B3O2F5 in P2_1/c / HSE06 / calculated direct band gap 10.72 eV
BiInS3 in Pnma / r2SCAN (remark: without LO-TO splitting) / top zone-centre optical mode 318 cm⁻¹
ReOsB4 in Pmma, reaction: uptake_O2 / the RPA on a reaction (on r2SCAN's orbitals) / RPA energy release (−ΔE) for the O2 uptake reaction 8.22 eV per molecule
FeCo2Si6 in P-3m1 / r2SCAN / rigidity modulus 65 GPa / E-modulus 173 GPa
Pt3Ge2Sb in P21 / r2SCAN, intrinsic part, bands filled at 300 K / spin Hall conductivity σSH from the r2SCAN meta-GGA 241 ħ/e S/cm / r2SCAN spin Hall conductivity with spin polarization parallel to the spin current 312 ħ/e S/cm
ZnBe3Te4 in C2, (102) facet / r2SCAN / surface energy per unit area 0.40 J/m2
Sr2FeMoO6 (strontium ferromolybdate) in I4/m / r2SCAN / maximum local magnetic moment 3.73 μB / saturation magnetization 0.38 T / absolute value of the spin polarization at EF 100 % / energy advantage of parallel spin alignment over the best alternative arrangement 122 meV per magnetic atom; vs experiment: saturation magnetisation = 0.339 T (tetragonal double perovskite, low-temperature limit)
Tl2Ag2HgZn3As4Se12 in C2, temperature: 300 / r2SCAN / c-axis lattice thermal conductivity at room temperature from the Boltzmann transport equation with r2SCAN 0.29 W m-1 K-1
vaterite lutetium borate in C2/c, (010) facet / r2SCAN / valence band maximum below the vacuum level 6.41 eV
Fe8OsAl6Si9 in P-1, temperature: 300 / Boltzmann equation in PET-MAD, on a structure that the potential relaxed and DFT didn't / mean LTC at room temperature (phonon Boltzmann equation, machine-learned force field) 5.49 W m-1 K-1 / lattice thermal conductivity along the most conductive direction at room temperature from the Boltzmann transport equation with a machine-learned potential 6.17 W m-1 K-1 / smallest eigenvalue of κ_lat (ML potential, phonon BTE, T = 300 K) 4.95 W m-1 K-1 / ratio of κL along the most conductive direction to that along the least conductive at room temperature (Boltzmann transport, ML interatomic potential) 1.25 / mean phonon thermal conductivity κph at room temperature for isotopically pure material (Boltzmann transport, machine-learned force field) 5.54 W m-1 K-1 / average fractional linewidth Γ/ω at room temperature from the phonon BTE with an ML potential 1.00 %
FeInGa2 in P21/c / HSE06 / calculated direct band gap 1.23 eV
ZnTiO3 (zinc metatitanate) in P2_1/c / r2SCANh, of the electrons alone, at long wavelengths / index of refraction (n) 2.258 / birefringence 0.155
HgCd3As2I3 in Pa-3 / HSE06 / magnetic moment per atom 0.00 μ_B/atom
Fe2Pt3 in Fdd2, (131) surface / r2SCAN / surface energy per unit area 1.79 J/m2
Bi2Nb3Te5 in I-43m, (100) facet / r2SCAN+rVV10 / electron work function 4.57 eV
ReF4 (rhenium tetrafluoride) in I4/mmm / optB86b-vdW / mass density 7.03 g/cm3 / energy above the lowest-energy combination of other phases 235 meV per atom; vs experiment: ReF4 (tetragonal): density = 7.49 g/cm³ (298 K)